Calculated properties

formula  symmetry  functional  mean atomic volume [A^3/atom]
monoclinic Li2Mg2TlGaO6  C2, no. 5  r2SCAN+D3(BJ)  10